Calculated properties

r²SCAN run on SnSi4Ge5 [R3m], neutral Li interstitial, 30-atom cell, from the pure elements finished: formation enthalpy = 0.27 eV
HSE12s run on BeZnTe2 [P3m1], (11-20) surface, 4.1 Å film finished: ionisation energy = 6.37 eV